First-principles data

According to r2SCAN+rVV10, the reaction Ge2H6 → GeH3* + GeH3* (opening one of the surface's Si-Ge bonds) on Si0.5Ge0.5(100)-(2×1), with one H on each dimer atom (1.22 nm² cell) (remark: one random arrangement of the alloy) has a length of the new Ge-Ge bond in the product of 2.43 Å and a length of the new Ge-Si bond in the product of 2.39 Å.